First-principles data

- Bi2Zr3As in Cmcm, no. 63: r2SCAN meta-GGA average DOS within approximately ±0.4 eV of the Fermi level 0.506 states/eV per atom, VRH shear modulus G 64.27 GPa, Young's modulus (Voigt–Reuss–Hill average) 159.4 GPa, Poisson's ratio (Voigt–Reuss–Hill average) 0.240, longitudinal sound velocity v_l (polycrystalline) 4.544 km s⁻¹, speed of sound (shear waves, polycrystal) 2.657 km s⁻¹
- IrSeBr in Pmmn, no. 59, at 3 gigapascals: HSE06+D3(BJ) atomic volume 20.7 Å^3/atom
- Hg2Cu4SiGeS4Se4 in P1, no. 1, -2.4% equibiaxial strain in (010): HSE06 hybrid DFT lattice parameter a 6.514 angstrom, b 6.839 angstrom, c 7.779 angstrom, ρ 6.001 g/cm3, mean distance to the closest neighbouring atom 2.286 angstrom, smallest first-neighbour distance of mercury 2.548 angstrom
- Al6ZnMgEu2 in C222, no. 21, +1.5% equibiaxial strain in (100): r2SCAN meta-GGA near-E_F spin polarization 54.13 %, max. atomic spin moment m_s 6.904 μ_B, energy difference ΔE with respect to the unstrained lattice 3.973 meV per atom, avg. in-plane stress (+ = tension) 1.930 GPa
- AlLuZnS4 in I-4, no. 82: PET-OMAD-S+D3(BJ) (machine-learned potential) (remark: without LO-TO splitting) maximum zone-center phonon frequency (no LO-TO splitting) 476 1/cm
- wolframite-type manganese molybdate: SCAN net magnetization 0.83 Bohr magnetons per atom
- TiTlLiF6 in P312, no. 149, +1.5% equibiaxial strain in (0001): HSE06 hybrid DFT calculated energy gap 5.15 eV
- CoPt4CrP in P4/mmm, no. 123: AM05 (remark: doubtful) net magnetization 0.30 Bohr magnetons per atom
- BaGeAs2O8 in C2/m, no. 12, +0.8% equibiaxial strain in (001): PET-OMAD-S+D3(BJ) (machine-learned potential) atomic volume 13.8 Å^3/atom
- Cu4MgCd3Bi4 in P-43m: DFT (PBEsol) average DOS within approximately ±0.4 eV of the Fermi level 0.314 states/eV per atom
- CdBa3O4 in Cmmm, no. 65: HSE06 hybrid DFT calculated energy gap 2.95 eV
- Pb4S2SeTe in R3m, no. 160, R3m chemical order, 10% hetero-pairs: vdW-DF2 (remark: doubtful: it includes the strain energy of another functional's geometry) heat of formation -0.63 eV per atom